First-principles data

According to HSE06, monoclinic (P21/c) HfO2 with Ca on 3.12% of the cation sites, compensating vacancies on 1.56% of the O sites and uncompensated vacancies on 1.56% of the O sites (stress-free, one quasi-random Hf31CaO62 cell) (remark: not checked against measurements) has a theoretical E_gap (counting any defect levels) of 2.76 eV.

According to HSE06 on r2SCAN+rVV10 geometries, polar orthorhombic (Pca21) HfO2 with Sr on 3.12% of the cation sites and compensating vacancies on 1.56% of the O sites ((001) film at +2% biaxial strain, one quasi-random Hf31SrO63 cell, lowest unconstrained path found for polarization reversal in 32 formula units) has a theoretical E_gap (at the transition state) of 5.37 eV.

At the HSE06 on r2SCAN+rVV10 geometries level, polar orthorhombic (Pca21) HfO2 with Gd on 6.25% of the cation sites and compensating vacancies on 1.56% of the O sites ((111) film with εxx = εyy = +1% in the film plane, one Hf30Gd2O63 SQS supercell, homogeneous reversal via space group Pbcm, O atoms traversing the cation planes) (remark: 4f levels left out) shows a theoretical E_gap (at the transition state) of 4.93 eV.

At the HSE06 on r2SCAN+rVV10 geometries level, polar orthorhombic (Pca21) Hf0.5Zr0.5O2 ((101) film at -1% biaxial strain, one quasi-random Hf16Zr16O64 cell, lowest unconstrained path found for polarization reversal in 32 formula units) shows a theoretical E_gap (at the transition state) of 5.73 eV.

At the r2SCAN+rVV10 level, polar orthorhombic (Pca21) ZrO2 with Zn on 3.12% of the cation sites and compensating vacancies on 1.56% of the O sites (epitaxial constraint: polar phase (111), biaxial strain -2%, orientation of lowest energy for this phase, 1 SQS, Zr31ZnO63) (remark: not checked against measurements) shows a theoretical E_gap (counting any defect levels) of 3.87 eV.

According to HSE06 on r2SCAN+rVV10 geometries, polar Pca2₁ Hf0.5Zr0.5O2 with cation-site Sc and anion-site H fractions of 6.25% and 3.12% respectively (σ = 0, Hf15Zr15Sc2O62H2 SQS (one configuration), homogeneous P reversal through P4_2/nmc) has a theoretical E_gap (at the transition state) of 5.64 eV.

At the HSE06 on r2SCAN+rVV10 geometries level, wurtzite Al0.75Sc0.25N with O on 6.25% of the anion sites and compensating vacancies on 2.08% of the cation sites ((0001) film at -2% biaxial strain, one quasi-random Al35Sc12N45O3 cell, lowest unconstrained path found for polarization reversal in 48 formula units) shows a theoretical E_gap (at the transition state) of 4.43 eV.

At the r2SCAN+rVV10 level, Ca-Sn co-doped h-BN-like AlN (25% Ca, 25% Sn of cation sites), constrained to be planar (cell and ions relaxed to zero stress, single Al24Ca12Sn12N48 SQS cell) (remark: the same calculation in HSE06 missed its lab check) shows a theoretical E_gap (counting any defect levels) of 0.75 eV.

According to HSE06 on r2SCAN+rVV10 geometries, layered hexagonal (held flat) BeO with Mg on 25% of the cation sites (stress-free, one quasi-random Be36Mg12O48 cell) (remark: this method missed its lab check) has a theoretical E_gap (counting any defect levels) of 6.51 eV.

At the r2SCAN level, Be-Hf co-doped h-BN-like GaN (25% Be, 25% Hf of cation sites), constrained to be planar (cell and ions relaxed to zero stress, single Ga24Be12Hf12N48 SQS cell) (remark: the same calculation in HSE06 missed its lab check) shows a theoretical E_gap (counting any defect levels) of 1.51 eV.

At the rev-vdW-DF2 level, a 6-layer MoS2 slab in AbA CaC AbA BcB AbA BcB registry (site order: bottom to top, uppercase = anion) (remark: not checked against measurements) shows a theoretical E_gap of 0.90 eV.

According to HSE06 on r2SCAN+rVV10 geometries, polar Pca2₁ Hf0.5Zr0.5O2 with cation-site fractions of 9.38% Sc and 9.38% V (cell and ions relaxed to zero stress, single Hf13Zr13Sc3V3O64 SQS cell) (remark: not checked against measurements) has a theoretical E_gap (counting any defect levels) of 3.05 eV.

At the HSE06 level, tetragonal P42/nmc HfO2 containing 12.5 Y atoms per 100 cation sites and 3.12 compensating vacancies per 100 O sites (dopants successively filling adjacent cation sheets normal to the polar phase's [010] direction) (unstrained Hf28Y4O62 supercell) (remark: not checked against measurements; the tetragonal cell is distorted, and is tetragonal only on average) shows a theoretical E_gap (counting any defect levels) of 5.97 eV.

According to HSE06 on r2SCAN+rVV10 geometries, In-substituted CaTiO3 perovskite (2 In replacing Ti, 1 O vacancy, 8-f.u. cell) (space group P1, fully optimized lattice, most stable atomic arrangement found) (remark: not checked against measurements) has a theoretical E_gap of 3.86 eV.

According to HSE06 on r2SCAN+rVV10 geometries, an antiparallel bilayer of H-WTe2 on SnS2 in AbC AcA stacking (sites lettered from the bottom, anions in capitals, strained to a common lattice) (remark: not checked against measurements) has a theoretical E_gap of 0.40 eV.

At the HSE06 on r2SCAN+rVV10 geometries level, lithium-substituted bulk ZnO in the graphite-like hexagonal phase (sheets held planar, 8.33% of cations substituted, compensated by removing 4.17% of the oxygen) (cell and ions relaxed to zero stress, single Zn44Li4O46 SQS cell) (remark: this method missed its lab check) shows a theoretical E_gap (counting any defect levels) of 2.33 eV.

At the HSE06 on r2SCAN+rVV10 geometries level, wurtzite GaN with Ca on 16.7% of the cation sites and Zr on 16.7% of the cation sites ((0001) film at -2% biaxial strain, one quasi-random Ga32Ca8Zr8N48 cell, lowest unconstrained path found for polarization reversal in 48 formula units) shows a theoretical E_gap (at the transition state) of 2.62 eV.

At the HSE06 on r2SCAN+rVV10 geometries level, zinc-blende-type AlN alloyed with Mg and W at cation fractions of 25% and 8.33%, respectively (cell and ions relaxed to zero stress, single Al32Mg12W4N48 SQS cell) (remark: this method missed its lab check) shows a theoretical E_gap (counting any defect levels) of 2.30 eV.

At the HSE06 on r2SCAN+rVV10 geometries level, polar orthorhombic (Pca21) HfO2 with Y on 6.25% of the cation sites and compensating vacancies on 1.56% of the O sites ((111) layer under equibiaxial strain of +1%, one Hf30Y2O63 special quasi-random cell, domain-wall-free switching with interchange of spacer and polar sublayers) (remark: another path to the same state is lower) shows a theoretical E_gap (at the transition state) of 5.18 eV.

At the HSE06 level, Al-doped tetragonal (P42/nmc) Hf0.75Zr0.25O2 with Al on 6.25% of cation sites and compensating vacancies on 1.56% of O sites (cell and ions relaxed to zero stress, single Hf23Zr7Al2O63 SQS cell) (remark: not checked against measurements; the tetragonal cell is distorted, and is tetragonal only on average) shows a theoretical E_gap (counting any defect levels) of 5.87 eV.

At the HSE06 on r2SCAN+rVV10 geometries level, polar Pca2₁ Hf0.5Zr0.5O2 with cation-site fractions of 3.12% Ba and 6.25% Ta (σ = 0, Zr15Hf14Ta2BaO64 SQS (one configuration), homogeneous P reversal through P4_2/nmc) shows a theoretical E_gap (at the transition state) of 5.42 eV.

According to r2SCAN+rVV10, a bilayer of HfSSe (Se-Hf-S from the bottom) on HfSSe (S-Hf-Se from the bottom) in AbC AcB stacking (site order: bottom to top, uppercase = anion) (remark: not checked against measurements) has a theoretical E_gap of 1.07 eV.

According to HSE06 on r2SCAN+rVV10 geometries, polar Pca2₁ ZrO2 with cation-site fractions of 3.12% Mg and 3.12% Mo (cell and ions relaxed to zero stress, single Zr30MgMoO64 SQS cell) (remark: not checked against measurements) has a theoretical E_gap (counting any defect levels) of 3.08 eV.

At the HSE06 on r2SCAN+rVV10 geometries level, polar Pca2₁ HfO2 with cation-site fractions of 6.25% Y and 6.25% Ta ((001) film with εxx = εyy = -2% in the film plane, one Hf28Y2Ta2O64 SQS supercell, homogeneous reversal via space group Pbcm, O atoms traversing the cation planes) shows a theoretical E_gap (at the transition state) of 5.28 eV.

According to HSE06 on r2SCAN+rVV10 geometries, NaCl-type ZnO with 8.33% Li and 8.33% Y substitution on the cation sublattice (cell and ions relaxed to zero stress, single Zn40Li4Y4O48 SQS cell) (remark: this method missed its lab check) has a theoretical E_gap (counting any defect levels) of 3.19 eV.

At the LDA level, rutile TiO2 with 4 P for Ti and 1 Ti vacancy in 16 formula units (lowest arrangement found, stress-free, space group P1) (remark: not checked against measurements; the rutile cell can't hold a distortion that may lower it) shows a theoretical E_gap of 2.33 eV.

According to HSE06 on r2SCAN+rVV10 geometries, vacancy-containing ZrO2, antipolar o-phase (Pbca), 1.56% of O lattice sites unoccupied without compensation (Zr32O63 cell, energetically most favorable orientation of this phase when held to the polar phase's (111) plane at -2% equibiaxial strain) (remark: not checked against measurements) has a theoretical E_gap (counting any defect levels) of 2.40 eV.

At the HSE06 on r2SCAN+rVV10 geometries level, GaN (wurtzite), Mg content 4.17% and Ta content 2.08% of cation sites (cell and ions relaxed to zero stress, single Ga45Mg2TaN48 SQS cell) (remark: this method missed its lab check) shows a theoretical E_gap (counting any defect levels) of 3.19 eV.

According to HSE06 on r2SCAN+rVV10 geometries, perovskite BaZrO3 with 2 La for Ba and 1 Ba vacancy in 8 formula units (lowest arrangement found, stress-free, space group Pm) (remark: not checked against measurements) has a theoretical E_gap of 5.08 eV.

At the HSE06 on r2SCAN+rVV10 geometries level, polar orthorhombic (Pca21) ZrO2 with Mg on 3.12% of the cation sites and Ta on 6.25% of the cation sites (stress-free, one quasi-random Zr29Ta2MgO64 cell, uniform polarization reversal through the tetragonal structure) shows a theoretical E_gap (at the transition state) of 5.49 eV.

At the HSE06 on r2SCAN+rVV10 geometries level, AlN (wurtzite), Mg content 8.33% and Si content 8.33% of cation sites ((0001) epitaxial film, -2% biaxial strain, alloy modeled by one Al40Mg4Si4N48 SQS, polarization reversal of 48 formula units along the lowest path found without constraints) shows a theoretical E_gap (at the transition state) of 4.73 eV.

At the HSE06 on r2SCAN+rVV10 geometries level, polar orthorhombic (Pca21) HfO2 with Cr on 12.5% of the cation sites and compensating vacancies on 3.12% of the O sites (fully relaxed, one Hf28Cr4O62 SQS, lowest unconstrained polarization switching pathway found for 32 f.u.) (remark: the saddle is unconfirmed) shows a theoretical E_gap (at the transition state) of 3.31 eV.